DFT results

When Ag at the Si position (Ag_Si) in beta-silicon carbide (total spin moment of 2 μB in the +1 charge state and 3 μB in the 0 charge state) is calculated with r2SCAN + one-dimensional multiphonon theory with HSE06 coupling (remark: the carrier changes its orbital on the way; other routes probably dominate; such values missed their lab check badly, and real capture can be far faster), the direct MPE electron capture cross section at room temperature (initial charge +1) is 1.4e-23 cm².